According to LAK on r2SCAN geometries, Ga-site-doped InGaZnO4 (R3m, W/(W + Ga) = 4 at.%, N_W = 4.9×10²⁰ cm⁻³) (Ga and Zn in separate layers, periodic neutral dopants, undoped r2SCAN lattice, site symmetry 3m, no SOC) (remark: not checked against measurements; another form is close in energy, and other methods may prefer it; one dopant per cell can't show mixed charge states) has a free-electron count per dopant of 1.
According to TASK on r2SCAN geometries, bulk ZnO (P63mc) in which bismuth occupies 2.78% of the zinc positions (impurity density 1.2×10²¹ cm⁻³) (regularly spaced neutral dopants, constrained to the pristine r2SCAN cell, no SO coupling) (remark: not checked against measurements; one dopant per cell can't show mixed charge states) has a free-electron count per dopant of 1.